{"formula": "Cs2NaBiBr6", "sg": "Fm-3m", "xc": "SCAN", "calculated E_g (direct) [eV]": 3.482}
{"formula": "LiCa2In", "sg": "Fm-3m", "xc": "PBE+D3(BJ)", "K_0 [GPa]": 30}
{"formula": "barium hydride (BaH2)", "sg": "Pnma, orthorhombic", "xc": "r²SCAN", "Θ_D (elastic) [K]": 261.4}
{"formula": "hafnium zirconium titanium nitride (Hf3Zr2TiN6)", "sg": "Cm, monoclinic", "case": "+0.5% uniaxial strain along [100]", "xc": "MACE-MPA-0 (machine-learned potential)", "elastic strain energy [meV atom⁻¹]": 0.333, "σ (uniaxial, tension positive) [GPa]": 1.832}
{"formula": "Ti3C2Si", "sg": "P63/mmc, hexagonal", "case": "+0.5% uniaxial strain along [1-100]", "xc": "r²SCAN", "average strain perpendicular to the loading direction [%]": -0.100}
{"formula": "titanium chromium carbide (Ti4CrC5)", "sg": "R-3m, rhombohedral", "case": "-0.5% biaxial strain in the (0001) plane", "xc": "GGA-PBE", "lattice parameter a [angstrom]": 3.008, "unit-cell parameter c [angstrom]": 37.18, "mass per unit volume [g/cm^3]": 5.188, "avg. NN distance r_NN [angstrom]": 2.122, "minimum first-shell distance around Cr [angstrom]": 2.070, "first-shell Cr bond distance (max.) [angstrom]": 2.070}
{"formula": "Sc2AlN3", "sg": "Immm", "xc": "RPBE", "directionally averaged hole effective mass (harmonic mean) [mₑ]": 0.415}
{"formula": "lutetium vanadium oxide (LuVO3)", "sg": "Pm-3m, cubic", "case": "on the lattice of PrVO3", "xc": "GGA-PBEsol", "electronic density of states near the Fermi level (within about 0.2 eV) [states/eV per atom]": 0.566}
{"formula": "bismuth lead niobium oxide (BiPb2NbO6)", "sg": "Pmm2, orthorhombic", "xc": "MACE-MPA-0 (machine-learned potential)", "cell volume per atom [A^3/atom]": 18.0}
{"formula": "Hg4SeTe3", "sg": "R3m", "case": "-4.5% biaxial strain in the (0001) plane", "xc": "MACE-MPA-0 (machine-learned potential)", "elastic strain energy [meV atom⁻¹]": 34.05, "average in-plane normal stress (+ tensile, − compressive) [GPa]": -3.524}
{"formula": "kyanite (Al2SiO5)", "case": "+3% uniaxial strain along [001]", "xc": "GGA-PBEsol", "directionally averaged hole effective mass (harmonic mean) [mₑ]": 2.360, "elastic strain energy [meV atom⁻¹]": 7.228, "σ (uniaxial, tension positive) [GPa]": 8.556}
{"formula": "bcc Ag", "xc": "SCC-DFTB (tight binding)", "electronic density of states near the Fermi level (within about 0.2 eV) [states/eV per atom]": 0.350, "mean Fermi velocity ⟨v_F⟩ [10⁵ m/s]": 11.51, "relative total energy (R-3m phase taken as zero) [meV atom⁻¹]": 6.82}